[r2SCAN meta-GGA] AsGaIn2P2 (Immm): density of states within about 0.2 eV of the Fermi energy = 0.509 states/eV per atom
[HSE06 hybrid DFT] Ti2TaIr (P42/mmc): density of states within about 0.2 eV of the Fermi energy = 0.520 states/eV per atom